Simulation summary

Task: estimate the r2SCAN+rVV10 result for the reaction Mg-O + NH3 → Mg-NH2 + H-O of one molecule with one Mg-O bond in amorphous MgSiO3 (at one 1.97 Å bond picked for a low transition state, with the attacked Mg bonded to 4 O, and the leaving O to 1 Si and 2 Mg at angles of 91° and 141° to the bond, with the molecule beside it, before it reacts) (remark: a learned potential made the glass; other bonds change too).
Answer: distance from the attacked Mg to the leaving O 1.97 Å, distance from the attacked Mg to the molecule's N 2.11 Å, distance from the molecule's N to the transferred H 1.02 Å and distance from the leaving O to the transferred H 3.62 Å